Simulation summary

zinc-blende beryllium selenide, Ir_{Be} defect, 1/27 substitution / HISS (remark: doubtful) / computed widest gap near the Fermi level: 1.899 eV [experiment: undoped BeSe (adamantine, F-43m): band gap = 4.3 eV (300 K)]
NbW2 in P-3m1, no. 164, (10-10) surface, 3.9 Å thin film / rev-vdW-DF2 / surface energy: 3.55 J/m²
Ti2TaSi6 in C222, no. 21 / OFR2 (remark: doubtful: it includes the strain energy of another functional's geometry) / formation energy: -0.50 eV per atom
RhPt2B in Pmmn, no. 59, (100) surface, 8.3 Å thin film / WC (remark: doubtful: the cells may differ in a second way, such as a distortion that only some of them made, so their differences needn't come from the stated change) / work function: 5.28 eV